Simulation summary

- bixbyite yttrium oxide, silicon–vacancy complex (Si_Y–Va_O), defect charge +3, Y site with CN = 6, host d(Y–O) = 2.25–2.33 Å: r²SCAN Bader charge of one O atom 1.5 Å from the defect center -1.60 e, Bader charge of one O atom 1.7 Å from the defect center -1.60 e, Bader charge of one O atom 1.9 Å from the defect center -1.58 e, Bader charge of one Y atom 2.8 Å from the defect center 2.17 e, Bader charge of one O atom 2.9 Å from the defect center -1.59 e, 2-atom average of the Y net atomic charge (Bader) at 2.9 Å from the defect center 2.16 e
- initially clean Au(100) after adsorption of 8.9 I atoms per nm², 1.34 nm² surface cell: r²SCAN+rVV10 (remark: a rebuilt layer, which a real surface needn't reach; from a provisional projection) average ICOHP of the I-Au bonds for added I coordinated to 2 Au -1.54 eV, average I–Au ICOBI of added I atoms coordinated to 2 Au 0.29
- gas-phase silylation Mo((CH3)3CN)2Cl2 + Si2H6 → Mo((CH3)3CN)2(SiH3)Cl + SiH3Cl: r²SCAN-D4//ωB97X-D3(BJ) (remark: not checked against measurements) reaction enthalpy ΔH_r (298 K) 21.6 kJ mol⁻¹
- cyclo[C(CH₃)(O)CHCCHCH](ads) + O(ads) → cyclo[C(CH₃)(O)CHCCCH](ads) + OH(ads) on Rh(100): optB88-vdW//rev-vdW-DF2 (remark: the same calculation in rev-vdW-DF2 missed its lab check) barrier height from the separately adsorbed reactants 1.21 eV
- bare GaP(110), etch step *GaCl + HCl(g) → *GaCl-Cl + H (on 1 P), where Cl is shared with Ga (HCl splitting its H-Cl bond; once the site has reacted with 1 HCl), 1.25 nm² cell: HSE06-D3(BJ)//r²SCAN+rVV10 (remark: not checked against measurements) binding energy of the reactant on the surface before reaction (negative if bound) -0.75 eV, reaction energy from the separated reactants to the product -0.48 eV
- a-InGaZnO (In:Ga:Zn = 1:3:2), O atom (bonded to 1 In, 2 Ga and 1 Zn; 3.99 Å from the defect) at interstitial H (charge +1; as a hydroxyl; nearest metals Zn at 2.2 Å, Zn at 2.4 Å, In at 2.6 Å, Zn at 2.6 Å and Ga at 2.9 Å): HSE06 on r²SCAN geometries (remark: such values missed their lab check; a learned potential made the glass; the sign means little, as η is near 1) NQCC C_Q for ¹⁷O 2.14 MHz
- CH₃CH(CH₃)OH* → CH₃CH(CH₂)OH* + H* on Ru(0001) precovered with 2.9 CH₂CHCH₂/nm², surface cell area 1.02 nm²: harmonic transition-state theory on optB88-vdW//rev-vdW-DF2 (remark: the same calculation in rev-vdW-DF2 missed its lab check on clean surfaces' barriers; may be too fast, as any rise to the separated fragments isn't counted) log10 of the forward rate constant in s⁻¹ at 200 °C 3.3, log10 of the forward rate constant in s⁻¹ at 300 °C 4.8, log10 of the forward rate constant in s⁻¹ at 400 °C 5.9
- alpha-gallium nitride, phosphorus–beryllium complex (P_N–Beᵢ), net charge +1, electron spin 1/2, roughly Cs local symmetry: DD-PBE0 on HSE06 geometries (remark: this charge is never the stable one) net spin magnetization summed over all Be sites 0.34 electrons, net spin magnetization summed over all Ga sites 0.26 electrons, net spin magnetization summed over all N sites 0.36 electrons, net spin magnetization summed over all P sites 0.04 electrons
- reaction Cu(P(CH3)3)Cp(g) + 1/2 HCHO(g) → Cu(s) + CpH(g) + P(CH3)3(g) + 1/2 CO(g): rev-vdW-DF2 (remark: this method missed its lab check, putting depositions too far uphill) electronic contribution to the reaction energy -0.15 eV, Δ_rG at 200 °C, p_i = 1 bar for every gas -0.83 eV, Δ_rG at 300 °C, p_i = 1 bar for every gas -0.96 eV, Δ_rG at 400 °C, p_i = 1 bar for every gas -1.09 eV
- amorphous In-Ga oxide (In:Ga = 1:2), Ga atom (bonded to 4 O at 1.83 to 1.87 Å), defect-free, quenched sample 4: LAK on r²SCAN geometries (remark: such values missed their lab check; a learned potential made the glass; the sign means little, as η is near 1) ⁷¹Ga quadrupolar coupling constant C_Q 11.9 MHz
- monoclinic HfO2 (space group P21/c), vacancy of O next to a vacancy of O, on the O site with 4 Hf neighbours at a mean 2.20 Å and the O site with 4 Hf neighbours at a mean 2.20 Å, net spin 0 μB at charge -2 and 1 μB at charge -3: r²SCAN (remark: the spin is unsure; one charge would lose its carrier to a band; such energies were too low in their lab check) vertical optical transition energy for electron ionization at q = -3 0.28 eV
- zinc-blende Si₀.₅Ge₀.₅, boron–vacancy complex (B_Ge–Va_Si), an ordered alloy, charge +1, C3v symmetry, local vibrational mode: the 2nd highest of 4, mostly of atoms other than the defect's B, degenerate, in a phonon gap: RPBE at r²SCAN's lattice (remark: its lab check passed, but had no case like this) harmonic vibrational frequency (64-site supercell, single k-point) 327 cm⁻¹
- monoclinic zirconia, yttrium–vacancy complex (Y_Zr–Va_O), charge 0, spin 1/2, on the O site with 3 Zr at a mean 2.09 Å, about C1 symmetry, nucleus: O with 2 Zr at 2.03 to 2.07 Å and 1 Y at 2.24 Å, 3.67 Å from the atom with the most spin: HSE PAW-sphere p spin population of the atom 0.008 electrons
- Mo (space group Im-3m), randomly placed V atoms on Mo sites, 25.0 per 100 lattice sites: GGA-PBEsol density 9.61 g cm⁻³, (V − V_perfect)/V_perfect at equal number of lattice sites (uncertainty ≥ 0.5 pp) -3.8 %
- a-InGaZnO (In:Ga:Zn = 4:1:1), O atom (bonded to 2 In and 1 Ga; 2.90 Å from the defect) at interstitial H (charge -1; as a hydroxyl; nearest metals Ga at 2.5 Å, Ga at 2.5 Å, In at 2.6 Å, In at 2.7 Å and In at 2.8 Å): r²SCAN (remark: not checked against measurements; a learned potential made the glass; the structure isn't a minimum in HSE06; metals trap two of the electrons, and in HSE06 such forms are almost never as stable as charge +1; without the cell's charged background, about 0.2 eV higher per unit of positive charge; with the core hole its sign may differ) initial-state oxygen 1s core-electron binding energy minus its mean value in the film without defects -0.25 eV, initial-state chemical shift of the O 1s XPS binding energy from the same atom's defect-free value -0.20 eV
- IrSi (space group Pnma), free-standing 1.25 nm thick (101) film, 18 atomic layers, both faces Ir-terminated and cut 0.21 Å above the next Si layer: PBEsol on rescaled r²SCAN geometries (remark: functionals differ widely on its moments) g(E_F), electronic density of states per atom at the Fermi level 0.480 states/(eV atom)
- RuAl (ruthenium aluminide) (space group Pm3̄m), B on Al's site near Al on Ru's site: r²SCAN relaxation volume V_rel calculated with a supercell of 216 lattice sites -4.1 Å^3, minimum interatomic distance between the defect atom and Ru 2.17 angstrom, net atomic charge of the B defect atom from Bader analysis -0.23 e
- α-Al₂O₃(0001) after chlorination, with 5.1 terminal Cl/nm² and 5.1 bridging OH/nm², reaction O-H* + TiCl4 → O-TiCl3* + HCl (first ligand exchange), 1.37 nm² supercell: transition-state theory on rev-vdW-DF2//r²SCAN+rVV10 (remark: r2SCAN+rVV10 missed its lab check on barriers) common logarithm of the reaction rate in s⁻¹ per open site under 1 Torr of reactant gas at 100 °C -19.9, common logarithm of the reaction rate in s⁻¹ per open site under 1 Torr of reactant gas at 200 °C -15.2, common logarithm of the reaction rate in s⁻¹ per open site under 1 Torr of reactant gas at 300 °C -12.0, common logarithm of the reaction rate in s⁻¹ per open site under 1 Torr of reactant gas at 400 °C -9.8, log10 k for the surface reaction of the adsorbed reactant (k in s⁻¹, 100 °C) -11.4, log10 k for the surface reaction of the adsorbed reactant (k in s⁻¹, 200 °C) -6.1
- TaN(001)/a-Al₂O₃/TaN(001) (+4.8 O/nm²), Ta atom (bonded to 1 O at 1.77 Å and 5 N at 2.12 to 2.38 Å; bonded to the added O; in the electrode's outer plane) at interstitial O (2.0 Å into the amorphous Al2O3 from the electrode's outer plane) in a stack: r²SCAN ΔSCF (remark: atoms' shifts narrowly missed their lab check; one small model of the interface; the stack has a lower, rebuilt form; includes a wider rearrangement of the stack; atoms move off their sites) Ta 4f core-level shift relative to the same atom in the defect-free structure -0.08 eV
- amorphous Ga₂O₃ (a-Ga₂O₃), O atom (bonded to 3 Ga at 1.88 to 1.90 Å), quenched, defect-free, sample ID 6: r²SCAN with semicore states (remark: such values missed their lab check; a learned potential made the glass) NQCC C_Q for ¹⁷O 4.61 MHz
- Ru₂Al₃ (space group I4/mmm), randomly distributed Ru_Al substitutional defects, 6.0 per 100 lattice sites, i.e. 10% of the Al sublattice, ferromagnetic initialization: LDA on PBEsol geometries mean absolute local magnetic moment 0.01 Bohr magnetons, maximum absolute atomic magnetic moment 1.07 Bohr magnetons
- elementary step CH₃NH₂* → CH₃* + NH₂* over Al/Cu-terminated η2-CuAl(001) with lattice axes ordered b < c < a: rev-vdW-DF2 (remark: this method missed its lab check) E_TS − E_IS, with the adsorbed reactant as initial state 1.87 eV, apparent activation energy relative to the gas-phase reactant 0.52 eV
- reaction SiIN(C(CH₃)(NCH₃))(CH₃)* → Me-amd* + SiI* on Ni/Si-terminated NiSi(010) (axes b < a < c), Me-amd: N,N'-dimethylacetamidinate: r²SCAN+rVV10//rev-vdW-DF2 (remark: not checked against measurements) energy of reaction with all species adsorbed separately -0.61 eV
- hydrogen-terminated silicon (110) surface with a single hydrogen atom on every outermost silicon atom, ordered monolayer of the alkene C20H40 (Si-H* + R-CH=CH2 → Si-CH2CH2R*, R = octadecyl): optB88-vdW on rev-vdW-DF2 geometries (remark: this kind of calculation missed its lab check) grafting density σ with the lower energy per molecule (tested at 3.19 and 4.79) 4.79 molecules/nm²